Computed values

With r2SCAN, we obtain for a Zn atom (bonded to 4 O; 3.83 Å from the defect) at an O vacancy (charge 0; the missing O was bonded to 1 Ga and 3 Zn; nearest metals Ga at 1.4 Å, Zn at 1.7 Å, Zn at 2.0 Å, Zn at 2.3 Å and Zn at 3.4 Å) in amorphous gallium zinc oxide with an atomic Ga:Zn ratio of 1:5 (remark: such values missed their lab check; a learned potential made the glass) a zinc-67 quadrupolar coupling C_Q of 16.8 MHz and an electric field gradient asymmetry parameter of 0.43.

With r2SCAN, we obtain for a Zn atom (bonded to 5 O; 3.53 Å from the defect) at an O vacancy (charge 0; the missing O was bonded to 3 Ga; nearest metals Ga at 1.5 Å, Ga at 1.6 Å, Ga at 2.3 Å, Ga at 3.4 Å and Ga at 3.4 Å) in amorphous gallium zinc oxide with an atomic Ga:Zn ratio of 5:1 (remark: such values missed their lab check; a learned potential made the glass; the sign means little, as η is near 1) a zinc-67 quadrupolar coupling C_Q of 12.8 MHz and an electric field gradient asymmetry parameter of 0.96.

With HSE06 on r2SCAN geometries, we obtain for a Zn atom (neighbours O at 1.96, 2.04, 2.04 and 2.50 Å; H at 1.68 Å; nearest metal Zn at 2.94 Å; 1.68 Å from the defect) at an O vacancy holding two H (charge 0; as two H on metals; the missing O was bonded to 2 In and 2 Zn; nearest metals In at 2.0 Å, Zn at 2.1 Å, Zn at 2.2 Å, In at 2.9 Å and Ga at 3.1 Å) in a-InGaZnO (In:Ga:Zn = 1:1:4) (remark: such values missed their lab check; a learned potential made the glass) a zinc-67 quadrupolar coupling C_Q of -14.9 MHz and an electric field gradient asymmetry parameter of 0.30.

Calculations on a Zn atom (bonded to 5 O; 3.41 Å from the defect) at an O vacancy (charge 0; the missing O was bonded to 1 In, 1 Ga and 2 Zn; nearest metals Zn at 1.6 Å, Zn at 1.6 Å, In at 2.0 Å, Ga at 2.3 Å and Zn at 3.3 Å) in a-InGaZnO (In:Ga:Zn = 2:1:3) with LAK on r2SCAN geometries (remark: such values missed their lab check; a learned potential made the glass) yield a zinc-67 quadrupolar coupling C_Q of -20.8 MHz.